TiNbCSn [P-3m1], neutral Nb-on-Ti antisite (Nb(Ti)), 32-atom supercell by DFT (PBEsol) -> density of states within about 0.4 eV of the Fermi level 0.525 states/eV per atom
Hf2PtAl2 [P4/mbm], neutral Pt self-interstitial (Pt(i)), 40-atom supercell by MVS -> density of states within about 0.4 eV of the Fermi level 0.270 states/eV per atom
PtTa2S6 [C2/m], P substituting for S (site 1 of 3), 1 in 18 by r2SCAN+D3(BJ) -> density of states within about 0.4 eV of the Fermi level 0.146 states/eV per atom
Mg4La2PtAg [Amm2], neutral La-site vacancy (V(La)) (next to 3 Ag and 10 Mg), 32-atom supercell by DFT (r2SCAN) -> density of states within about 0.4 eV of the Fermi level 0.564 states/eV per atom
AgSbH5F [I4mm] by DFT (PBEsol) -> density of states within about 0.4 eV of the Fermi level 0.087 states/eV per atom
Sr2Cu4AsSb3 [P-4m2], neutral Sr-site vacancy (V(Sr)), 30-atom supercell by r2SCAN+SOC -> density of states within about 0.4 eV of the Fermi level 0.335 states/eV per atom
Rh4Ni [I4/mmm], neutral Rh-site vacancy (V(Rh)) (next to 4 Ni and 8 Rh), 25-atom supercell by DFT (r2SCAN) -> density of states within about 0.4 eV of the Fermi level 1.474 states/eV per atom
PtNiSi2 [P21/m] by OFR2 -> density of states within about 0.4 eV of the Fermi level 0.311 states/eV per atom